Simulation summary

Q: What does r2SCAN give for Mg on Si's site next to P on Si's site in α-quartz SiO2 (P3221) (charge -1) (remark: such values missed their lab check)?
A: The O 1s EB(defective) − EB(pristine) in the initial-state picture for an atom 3.0 Å from the defect centre is -3.23 eV, the O 1s EB(defective) − EB(pristine) in the initial-state picture for an atom 3.1 Å from the defect centre is -0.48 eV, the Si 2p EB(defective) − EB(pristine) in the initial-state picture for an atom 3.4 Å from the defect centre is -0.11 eV, the Si 2p EB(defective) − EB(pristine) in the initial-state picture for an atom 3.5 Å from the defect centre is -1.87 eV, the Si 2p EB(defective) − EB(pristine) in the initial-state picture for an atom 3.8 Å from the defect centre is -0.02 eV and the Si 2p EB(defective) − EB(pristine) in the initial-state picture for an atom 3.9 Å from the defect centre is -1.89 eV.